Simulation summary

Li$_4$AgInSn$_2$ [R$\bar{3}$m], -1.5% uniaxial strain along [11-20]; PET-OMat-S (machine-learned potential); mean atomic volume 19 Å³ per atom
ordered Sn$_{0.5}$Si$_{0.5}$C [P3m1], P3m1 order with 38% unlike pairs; PET-OMAD-S+D3(BJ) (machine-learned potential); VRH shear modulus G 108.0 GPa; E$_{VRH}$ 267.6 GPa; C$_{11}$ 322.6 GPa; C$_{12}$ 103.0 GPa; C$_{13}$ 70.44 GPa; C$_{33}$ 405.1 GPa
SnHf$_3$O$_8$ [C2/m]; HSE06@PBE; computed bandgap energy 4.4 eV
NaPb2LaTi4O12 [P-42m]; r²SCAN; directional harmonic mean hole mass ⟨1/m$_h$*⟩⁻¹ 1.165 mₑ
CdGePb$_2$O$_4$ [I4mm]; r²SCAN (remark: doubtful: it includes the strain energy of another functional's geometry); E$_f$ -1.1 eV per atom
ordered Ta$_{0.5}$Nb$_{0.5}$N [Imm2], +3% biaxial strain in the (001) plane; TPSS; strain-induced change in total energy 46.10 meV per atom; average in-plane normal stress (+ tensile, − compressive) 21.24 GPa
TiTaN$_2$ [P4/mmm], +2% biaxial strain in the (001) plane; GGA-PBEsol; density of electronic states g(E) within roughly 0.2 eV on either side of the Fermi level 0.459 states/eV per atom; average in-plane normal stress (+ tensile, − compressive) 14.20 GPa
BaPbZrHfO$_6$ [I$\bar{4}$]; GGA-PBEsol; directional harmonic mean hole mass ⟨1/m$_h$*⟩⁻¹ 1.144 mₑ